DFT results

Mn2CoIn [F-43m], -1.5% biaxial strain in the (111) plane, other dimensions held
functional: LDA
remark: not the ground state
density of electronic states g(E) within roughly 0.2 eV on either side of the Fermi level: 1.008 states/eV per atom
average v_F: 2.400 10⁵ m/s
spin polarisation in the vicinity of the Fermi level: -43.84 %
largest on-site spin moment: 3.192 μ_B

V₇W [I4/mmm]
functional: OFR2
density of electronic states g(E) within roughly 0.2 eV on either side of the Fermi level: 1.560 states/eV per atom

VS₂ (vanadium disulfide) [P4₂/mnm]
functional: LDA+U
density of electronic states g(E) within roughly 0.2 eV on either side of the Fermi level: 0.789 states/eV per atom

NbPdAl [I4mm], lattice parameters set to NbPdGa values
functional: r2SCAN+SOC
density of electronic states g(E) within roughly 0.2 eV on either side of the Fermi level: 0.334 states/eV per atom
average v_F: 5.278 10⁵ m/s

ordered CdS₀.₂₅Se₀.₇₅ [R3̄m]
functional: rev-vdW-DF2
remark: doubtful
density of electronic states g(E) within roughly 0.2 eV on either side of the Fermi level: 0.250 states/eV per atom

Sc3Ni2Zn [P4/mmm], -2.4% biaxial strain in the (100) plane
functional: BLYP
density of electronic states g(E) within roughly 0.2 eV on either side of the Fermi level: 0.683 states/eV per atom
E(ε) − E(0): 8.758 meV/atom
avg. in-plane stress (+ = tension): -3.190 GPa

B33 HfPt
functional: HISS
density of electronic states g(E) within roughly 0.2 eV on either side of the Fermi level: 0.398 states/eV per atom
average v_F: 4.933 10⁵ m/s

PdTe (palladium monotelluride) [Cmcm]
functional: LDA+SOC
density of electronic states g(E) within roughly 0.2 eV on either side of the Fermi level: 0.442 states/eV per atom
average v_F: 5.235 10⁵ m/s

Cu₂AgSn₂ [P3̄m1]
functional: r2SCAN+D3(BJ)
remark: doubtful
density of electronic states g(E) within roughly 0.2 eV on either side of the Fermi level: 0.375 states/eV per atom

BaGe₂ (barium digermanide) [P3̄m1]
functional: MGGAC
density of electronic states g(E) within roughly 0.2 eV on either side of the Fermi level: 0.082 states/eV per atom

Cu3Au-type TiIr₃, +2% (001) biaxial strain, out-of-plane dimension fixed
functional: HSE06
density of electronic states g(E) within roughly 0.2 eV on either side of the Fermi level: 0.518 states/eV per atom
average v_F: 5.444 10⁵ m/s
E(ε) − E(0): 25.37 meV/atom
avg. in-plane stress (+ = tension): 13.73 GPa

ZrMoTi₂Si₄ [Pm]
functional: AM05
density of electronic states g(E) within roughly 0.2 eV on either side of the Fermi level: 0.622 states/eV per atom